Calculated properties

SiTe3Tl2 (P-1, #2), temperature: 600, bands: hse06, carriers: electrons, doping: 19
functional: phonons at Γ and the response to a field (r2SCAN+rVV10)
static relative permittivity supplied to AMSET: 17.4
effective polar-mode energy Epo: 10 meV

Zn4B6O13 (I-43m), temperature: 300
functional: DFT (r2SCAN)
τ_4ph⁻¹/τ_tot⁻¹ for heat-carrying modes (r2SCAN-BTE, T = 300 K): 3.7 %